DFT results

formula	symmetry	system	theory	remark	result
Si(100) 2×1 with both atoms of every dimer bearing one H	-	etch step H(g) → H (on its neighbour Si), with the surface's Si-Si parted (the first reaction of H• near the Si-Si dimer bond of (*O)(*Si)(*SiH)SiH; O inserted in one of its back bonds), 1.18 nm² supercell	r2SCAN+rVV10	-	reaction ZPE change, ΔZPE_rxn (product minus separated reactants) 0.18 eV
W (110), bare	-	reaction Hf(NMe2)4 → C8H23HfN4* + H* (by C-H scission; Hf(NMe2)4 = tetrakis(dimethylamido)hafnium) at a full inhibitor layer of aniline (bound by aniline → C6H6N* + ½ H2; 2.0 per nm²), 1.48 nm² supercell, gas pressure 10 Pa	transition-state theory on optB88-vdW//r2SCAN+rVV10	not checked against measurements; with estimated vibrations	log10 of the rate constant of the reverse reaction in s⁻¹ at 250 °C 4.6; log10 of the reaction probability at 250 °C -5.4
gas-phase reaction GeMe3I → GeMe2I + Me	-	-	ωB97M-V//PBE0-D3(BJ)	-	bond dissociation enthalpy at 298 K 327.4 kJ/mol; reaction Gibbs free energy at 298 K and 1 bar 276 kJ/mol; reaction Gibbs free energy at 500 K and 1 bar 241 kJ/mol; reaction Gibbs free energy at 700 K and 1 bar 206 kJ/mol
SiO$_2$(101) surface in the α-cristobalite phase with a silanol number of 4.9 OH/nm² (single silanols)	-	etch step (*O)3Sn(OH) + HF(g) → (*O)3SnF + H2O(g) (HF replacing OH; Sn in place of the reacting Si atom), cell area 1.63 nm²	HSE06-D3(BJ)//r2SCAN+rVV10 with a ωB97M-V cluster correction	not checked against measurements; a lower adsorbed state, with the proton already passed, may exist	E$_{ads}$ of the reactant (negative if bound) -0.57 eV
Si$_4$O$_5$N$_2$ in non-crystalline form	-	one H2O molecule, at one cell's bottleneck, in a ring of 9 Si, 2 N and 7 O atoms, centred 2.12 Å from the nearest atom of the undisturbed glass, closest contact O to Si 2.03 Å, at the transition state	r2SCAN+rVV10	a learned potential made the glass; for the intact gas, which may also react with the glass; a lower path may be missing; the top is approximate, as no saddle converged	q$_{Bader}$(molecule) 0.02 e; bond length (maximum over the molecule's bonds) 0.969 Å; max. glass-atom displacement 0.31 Å; strain energy E$_{strain}$ of the host glass 1.15 eV
β-ZrF4(100) with one added ZrF4 unit	-	reaction Zr* + 4 F* + 3 CH4(g) → ZrF(CH3)3(g) + 3 HF(g) at the added Zr atom (originally bonded to 6 F), 1.54 nm² cell	RPBE//r2SCAN+rVV10	r2SCAN+rVV10 missed its lab check on which materials etch	overall reaction energy, normalized per atom removed 7.05 eV
bare (111)-oriented rhodium surface	-	C atom (in C4H10AlO; bonded to 3 H and C; one of 2 alike) of reacted AlMe2(OiPr) (split into C4H10AlO (on Rh) and CH3 (on Rh)), coverage 1.01 × 10¹⁴ cm⁻²	RPBE ΔSCF on r2SCAN+rVV10 geometries	not checked against measurements; other products may be lower	core-level C 1s binding-energy shift (relative to C bonded to 3 H and C in gaseous AlMe2(OiPr), after adding the adsorbate-free surface's work function) -0.98 eV
β-Si$_3$N$_4$(0001) surface with 6.0 NH$_2$/nm² and 6.0 NH/nm²	-	reaction N-SiH2(NEt2)* + H → N-SiH(NEt2)* + H2 (hydrogen abstraction by a radical; following N-H* + SiH2(NEt2)2 → N-SiH2(NEt2)* + HNEt2; the grafted Si is bonded to one NH of the surface), cell area 1.50 nm²	HSE06-D3(BJ)//r2SCAN+rVV10 with a CCSD(T) cluster correction	not checked against measurements; no saddle was found	overall barrier E$_b$ (biggest climb from any state to a downstream state, up to and including desorption) 0.07 eV
zinc-blende GaP	-	Cd$_{\mathrm{Ga}}$–H$_{\mathrm{i}}$ complex, trigonal C_3v center, charge q = 0	HSE06 at r2SCAN's lattice	-	d(H–P) at the defect (64-atom host supercell, 1 k-point) 1.395 Å
the aqueous cleavage of the In-O bond of [In(OH)3-OSi(OH)3]⁻ (a cluster model of a silicate of In) by F⁻	-	3 further explicit waters, etchant at 1 mol/L, a path on which the metal first binds the new group	ωB97M-V/SMD//B3LYP-D4	this method missed its lab check; continuum solvation is poor at so high a charge; includes the metal's uptake of water; the metal may hold too few waters; forms with a further bridge, which can be much lower, were left out	ΔE$_{elec}$ of the product complex vs. separated reactants -66.2 kJ/mol
gaseous WF2(OH)	-	name: difluoro(hydroxo)tungsten	ωB97M-V//ωB97X-D3(BJ)	a ground state's spin is unsure	change in anion energy upon geometry optimization from the neutral structure -0.06 eV
otherwise H-terminated 4H-SiC(000$\bar{1}$)	-	reaction H2(g) + Cl* → H* + HCl(g) (exchange with a surface group; the two bonds swap partners) at a surface C atom, H on an adjacent C, 0.98 nm² surface cell	transition-state theory on HSE06-D3(BJ)//r2SCAN+rVV10 with a ωB97M-V cluster correction	not checked against measurements	log10 of the reaction rate per free site in s⁻¹ from the gas at 1 Torr and 1100 °C -5.7; log10 of the reaction rate per free site in s⁻¹ from the gas at 1 Torr and 1350 °C -3.9; log10 of the reaction rate per free site in s⁻¹ from the gas at 1 Torr and 1600 °C -2.5
the gas-phase dissociative ionization e⁻ + YMeCl2 → YCl2 + CH3⁺ + 2 e⁻	-	-	r2SCAN-D4//ωB97X-D3(BJ)	not checked against measurements	0 K thermochemical threshold energy 12.87 eV
*SiBr$_2$ → *SiBr + *Br on C54-TiSi$_2$(111) (Si-terminated)	-	-	rev-vdW-DF2	-	transition-state Br–Si bond length for the bond being broken 3.35 Å; imaginary frequency of the transition state (magnitude, rigid slab) 29 1/cm; Bader charge on the adsorbate in the transition state (net) -0.65 e; ΔZPE‡ (forward) -0.02 eV
reaction intermediate of Co(CH₂CHCH₂)(CO)₃ + AlCl₃ → CoCl(CO)₃ + Al(CH₂CHCH₂)Cl₂ (ligand exchange, gas phase)	-	singlet, both breaking and forming bonds present	PBE0-D3(BJ)//ωB97X-D3(BJ)	not checked against measurements	298 K enthalpy referenced to the isolated reactants -36.2 kJ/mol
the reaction CH3CHOH* → CH3CHO* + H* on Co(0001)	-	-	RPBE//rev-vdW-DF2	-	barrier height from the adsorbed reactant to the transition state 0.77 eV
gaseous PtF2	-	name: platinum difluoride	ωB97X-D3(BJ)	-	harmonic vibrational wavenumber (mode 1 of 4, in increasing order) 159 1/cm; harmonic vibrational wavenumber (mode 2 of 4, in increasing order) 161 1/cm; harmonic vibrational wavenumber (mode 3 of 4, in increasing order) 668 1/cm; harmonic vibrational wavenumber (mode 4 of 4, in increasing order) 727 1/cm
isolated system of one neutral neon atom and one neutral rhenium atom	-	lowest electronic state found, unrestricted calculation	scalar-relativistic r2SCAN	-	N$_α$ − N$_β$ at R = 0.6 Å 3; N$_α$ − N$_β$ at R = 0.7 Å 1; N$_α$ − N$_β$ at R = 0.8 Å 1; N$_α$ − N$_β$ at R = 0.9 Å 1; N$_α$ − N$_β$ at R = 1 Å 1; N$_α$ − N$_β$ at R = 1.1 Å 1
trigonal Te	-	Ru$_{\mathrm{i}}$ defect	r2SCAN+rVV10 with HSE06 band edges	an unsure finite-size correction; a lower state may be missing; spin-orbit coupling matters here, and is left out; less sure for a partly filled d or f shell; a charge may not be stable; this method missed its lab check	(+2/+1) double donor level above the valence band 0.23 eV; (+2/+1) double donor level below the conduction band 0.39 eV; (+1/0) donor level above the valence band 0.38 eV; (+1/0) donor level below the conduction band 0.23 eV; (0/-1) acceptor level above the valence band 0.46 eV; (0/-1) acceptor level below the conduction band 0.16 eV
S impurity at the Σ9 (114)[1$\bar{1}$0] symmetric tilt grain boundary in face-centered cubic Cu	-	one segregated atom for every 1.08 nm² of boundary	DFT (r2SCAN)	only its sign was checked against measurements	Rice-Wang change in work of separation per solute atom, solute at its most stable site on either fracture surface (negative if embrittling) -2.04 eV; change in work of separation per unit area (solute at its most stable site on either fracture surface) -0.30 J/m²
monoclinic P21/c Hf$_{0.5}$Zr$_{0.5}$O$_2$	-	film constrained in plane to the (011) net of the polar phase, biaxially strained by +2%, own lowest-energy orientation, alloy modeled by one Hf$_{16}$Zr$_{16}$O$_{64}$ SQS	r2SCAN+rVV10	-	monoclinic angle β 94.2 °; cell volume normalized per cation site 33.03 Å3; mean biaxial stress (tension positive) -3.5 GPa
a-SiC:H (42 at.% H, Si$_{40}$C$_{44}$H$_{60}$)	-	one Cl2 molecule, lowest-energy interstitial site of one cell, centre 2.17 Å from the nearest pristine host atom, shortest contact with the host Cl···H 1.90 Å	rev-vdW-DF2 on r2SCAN+rVV10 geometries	not checked against measurements; the glass is a bond-switching model; for the intact gas, which may also react with the glass	solution energy E$_{sol}$ (gas-phase reference, negative = bound) -0.25 eV
CuAl(110)	C2/m	outer planes as cut: Cu/Cu/Cu/Al at depths of 0.0/0.4/0.8/1.0 Å, axes: 12.1 × 4.1 × 6.9 Å	RPBE//rev-vdW-DF2	not checked against measurements	work function φ 4.22 eV
one Mo atom on free-standing monolayer 1H-MoS2 with a vacancy of one Mo and all its six S neighbours	-	adsorption geometry, 74-atom sheet under periodic boundary conditions	r2SCAN+rVV10	-	HOMO energy relative to the vacuum level on the atom's side -5.80 eV; bottom empty electronic level, measured from the vacuum level on the side where the atom sits -5.31 eV
gas-phase reaction HfCp2Cl2 → HfCpCl2 + Cp	-	-	a collision-limit estimate on ωB97M-V//PBE0-D3(BJ) with Lindemann falloff	not checked against measurements	log k upper limit (base 10, k in s⁻¹) at 300 °C and 100 Pa N$_2$ -14.3
1.56 at.% Ga-substituted Ge (Fd-3m, impurity density 6.8×10²⁰ cm⁻³)	-	periodically repeated neutral dopants, lattice constants fixed at the undoped r2SCAN values, no SOC, L-point conduction band edge	TASK on r2SCAN geometries	the same calculation in HSE06 missed its lab check; the band edge that is followed isn't the host's outermost in this method	calculated ΔE$_g$ on doping (host-like band edges) -0.027 eV
Pt (111), bare	-	reaction MoO2Cl2 → MoO2Cl* + Cl* at a full inhibitor layer of trimethoxy(propyl)silane (bound by Si(nPr)(OMe)3 → SiC6H15O3* + ½ H2; 1.8 per nm²), less one molecule per cell,, 1.67 nm² supercell, gas pressure 10 Pa	transition-state theory on rev-vdW-DF2//r2SCAN+rVV10	not checked against measurements; an unconfirmed saddle; with estimated vibrations	log10 of the rate constant of the reverse reaction in s⁻¹ at 400 °C 11.6; log10 of the one-way (forward) rate per site in s⁻¹ at 400 °C, with no reverse reaction 4.2
gaseous As(OMe)2	-	name: dimethoxoarsenic	PBE0-D3(BJ)//ωB97X-D3(BJ)	not checked against measurements	vertical ionization energy 7.89 eV; adiabatic ionization potential 7.00 eV; EA_vert 0.59 eV; adiabatic electron affinity (AEA) 0.88 eV; VDE of the anion 1.04 eV
gaseous MnO	-	name: manganese monoxide	binary-encounter-Bethe (BEB) theory on Hartree-Fock orbitals with an ωB97M-V threshold	not checked against measurements; its ionization threshold is unsure; Hartree-Fock's electronic state may differ from DFT's	total ionisation cross section σ$_{ion}$ for 70 eV electrons 4.57 Å²; total ionisation cross section σ$_{ion}$ for 100 eV electrons 4.60 Å²; total ionisation cross section σ$_{ion}$ for 200 eV electrons 3.99 Å²; total ionisation cross section σ$_{ion}$ for 500 eV electrons 2.59 Å²; total ionisation cross section σ$_{ion}$ for 1000 eV electrons 1.65 Å²
CH$_3$CH$_2$C(O)CCHCCHCH_ads on molybdenum (110)	-	-	rev-vdW-DF2	-	net charge of the adsorbed species by Bader analysis -2.65 e; work-function difference between the surface with and without the adsorbate, one adsorbate per 1.12 nm² -0.61 eV; highest harmonic vibrational frequency of the adsorbate 3019 1/cm
cyclo[CH(SiI)CHCHCHCH]* → cyclo[CH(Si)CHCHCHCH]* + I* on Si-terminated IrSi(011) (b < a < c)	-	-	r2SCAN+rVV10//rev-vdW-DF2	not checked against measurements	reaction energy at infinite separation of the adsorbed species 0.41 eV
gaseous Re(OH)3⁺	-	quartet, cation of: trihydroxorhenium	ωB97X-D3(BJ)	a ground state's spin is unsure	stockholder (Hirshfeld) charge on Re 0.96 e; q$_{Hirshfeld}$ per OH ligand 0.01 e; Re Hirshfeld spin population 2.59; net Hirshfeld spin on each coordinated OH group 0.14